Computed values

DFT-r2SCAN gives VWNiPt3 [Pmm2] a shear modulus G of 125 GPa and a tensile modulus of 323 GPa.
r2SCAN+rVV10 predicts that HfTa2Bi [P4/nmm] has a bulk modulus K of 79 GPa.
DFT-r2SCAN predicts that AcAl2(111) [Fd-3m] has a surface energy of 0.99 J/m^2.
DFT-r2SCAN predicts that MgCdTe2 [I-42d] has a calculated min. direct gap of 2.10 eV.
DFT-r2SCAN gives Li3Ti3Ta5Ir8Si8 [R3m] a total magnetic moment per atom of 0.00 μ_B/atom.
DFT-r2SCAN predicts that BaCa2(O2)3 [C2/c] has a volume of 14.0 Å³/atom.
DFT-r2SCAN gives the (103) surface of BaRhPdInSn [P4/nmm] a surface energy of 0.84 J/m^2.
DFT-HSE06 predicts that Ca3Al4O9 [Cmm2] has a calculated Eg of 5.66 eV.